## the first intermediate in the aqueous cleavage of the W-O bond of WO2(OH)-OWO2OH (a cluster model of WO3) by HF2⁻, 4 further explicit waters, etchant at 1 mol/L, a path on which the metal first binds the new group; at this point: with the bond whole and a new group other than water on the metal
ωB97M-V/SMD//B3LYP-D4 results
Wiberg bond index of the W–O bond to the leaving group: 0.88
central W atomic charge (IAO): 2.09 e
intrinsic atomic orbital (IAO) charge of the departing oxygen: -0.81 e
WBI of the newly formed W–F bond: 0.56